RbHg2In4 [Cmmm], (130) surface / r²SCAN+rVV10 / electron work function 3.58 eV
Sc4TeS2 [Cmcm], (131) surface / r²SCAN+rVV10 / electron work function 3.26 eV
lanthanum tin oxide (La₃SnO) [Pm-3m], (111)-oriented surface / r²SCAN+rVV10 / electron work function 3.26 eV
Sc-Mn-Bi compound Sc₆MnBi₂ [P-62m], (10-10)-oriented surface, spin-restricted / DFT-PBEsol / electron work function 3.34 eV
bismuth titanium oxide (Bi₅Ti₂O₁₂) [C2/m], (11-2)-oriented surface / DFT-r2SCAN / electron work function 5.47 eV
strontium silver silicide (SrAg₄Si₂) [Cmmm], (010)-oriented surface / DFT-r2SCAN / electron work function 3.63 eV
Ta₄CN(40-1) surface [C2/m] / DFT-r2SCAN / electron work function 3.84 eV
ZrNbN [P4/nmm], (111) surface / DFT-r2SCAN / electron work function 2.98 eV
Sc-Pt-Cu compound Sc₃PtCu₂ [P-3m1], (10-11)-oriented surface / DFT-r2SCAN / electron work function 3.20 eV
Mg2Pd2Ga [Immm], (112) surface / DFT-r2SCAN / electron work function 4.16 eV
Ba-Zn compound Ba₂Zn [I4/mmm], (001)-oriented surface / r²SCAN+rVV10 / electron work function 2.67 eV
palladium lead antimonide (Pd₃Pb₂Sb) [P6₃/mmc], (10-13)-oriented surface / r²SCAN+rVV10 / electron work function 4.19 eV
strontium rhodium phosphide (SrRh₂P₂) [I4/mmm], (116)-oriented surface / DFT-r2SCAN / electron work function 3.48 eV
La2NiP2 [P63/mmc], (11-28) surface, no spin / DFT-PBEsol / electron work function 3.20 eV
Nb-Ru-Al compound Nb₂RuAl₃ [P6₃/mmc], (10-10)-oriented surface / DFT-r2SCAN / electron work function 4.08 eV
thulium tantalum boride (TmTaB₄) [P6/mmm], (11-24)-oriented surface / DFT-r2SCAN / electron work function 3.67 eV